Computed values

compound, space group, functional, direct absorption onset at α = 1 μm⁻¹ [eV], theoretical E_onset − Eg [eV], direct absorption onset at α = 10 μm⁻¹ [eV], direct absorption coefficient at 589 nm [per μm], "ideal solar cell efficiency η (thickness L = 0.5 μm, direct absorption) [%]"
kappa-AlF3, -, r²SCAN shifted to the HSE06 gap, 10.94, 0.83, 11.26, 0.00, 0.0
YBiO2Se, "P2_1/m, No. 11", r²SCAN shifted to the HSE06 gap, 3.41, 0.54, 3.63, 0.00, 1.5
SrPo(BO3)2, "R-3, No. 148", r²SCAN shifted to the HSE06 gap with spin–orbit coupling, 3.92, 0.02, 3.95, 0.00, 0.1
Ba2HfO2S2, "I4/mmm, No. 139", r²SCAN shifted to the HSE06 gap, 3.66, 0.03, 4.22, 0.00, 0.6
K3CeNb2O8, "P-3m1, No. 164", r²SCAN+U shifted to the HSE06 gap, 6.16, 2.84, 6.85, 0.00, 0.4
K4Ge9O20, I41/a, r²SCAN shifted to the HSE06 gap, 5.48, 0.31, 6.26, 0.00, 0.0
K3Mg2US6, "C2/m, No. 12", r²SCAN shifted to the HSE06 gap, 3.57, 0.75, 3.86, 0.00, 1.7
C13H9ClO4, "P2_1, No. 4", r²SCAN+rVV10 shifted to the HSE06 gap, 2.91, 0.08, 3.15, 0.00, 5.5
KInBr4, "Pnna, No. 52", r²SCAN+rVV10 shifted to the HSE06 gap, 4.14, 0.05, 4.69, 0.00, 0.0
K2AcNpO6, "P2_1/c, No. 14", r²SCAN shifted to the HSE06 gap, 4.11, 1.07, 4.27, 0.00, 0.2
C6H8Cl2CuN2, "C2/m, No. 12", r²SCAN+rVV10 shifted to the HSE06 gap, 3.34, 0.04, 3.35, 0.00, 1.0
C18H26, "P-1, No. 2", r²SCAN+rVV10 shifted to the HSE06 gap, 3.87, 0.11, 5.10, 0.00, 0.1
Ba2InAlO5, "Imma, No. 74", r²SCAN shifted to the HSE06 gap, 4.15, 0.90, 5.24, 0.00, 0.0
ScInWO6, P-31c, r²SCAN shifted to the HSE06 gap, 4.45, 0.41, 4.75, 0.00, 0.0
C16H15FO4, "P-1, No. 2", r²SCAN+rVV10 shifted to the HSE06 gap, 3.42, 0.10, 3.45, 0.00, 1.6
CsNpCl6, "R-3m, No. 166", r²SCAN+rVV10 shifted to the HSE06 gap, 2.80, 0.14, 3.70, 0.00, 3.4
CsZnRhF6, "Imma, No. 74", r²SCAN shifted to the HSE06 gap, 3.81, 0.24, 4.16, 0.00, 0.3
PbTh(PO4)2, "P-1, No. 2", r²SCAN shifted to the HSE06 gap, 6.23, 0.15, 6.49, 0.00, 0.0
Li5CoCl8, "Cmmm, No. 65", r²SCAN+U shifted to the HSE06 gap, 3.78, 0.15, 3.85, 0.00, 0.3
KInSi2O6, "C2/c, No. 15", r²SCAN shifted to the HSE06 gap, 5.67, 0.17, 7.06, 0.00, 0.0
Na2NpGeO6, P42/m, r²SCAN shifted to the HSE06 gap, 4.38, 0.37, 5.41, 0.00, 0.0
Rb2KNpO5, "Immm, No. 71", r²SCAN shifted to the HSE06 gap with spin–orbit coupling, 2.89, 0.17, 4.15, 0.00, 5.3
α-BiB3O6, C2, r²SCAN shifted to the HSE06 gap with spin–orbit coupling, 5.15, 0.28, 5.27, 0.00, 0.0
YCrF5, "P2_1/c, No. 14", r²SCAN+U shifted to the HSE06 gap, 4.78, 0.41, 7.34, 0.00, 0.0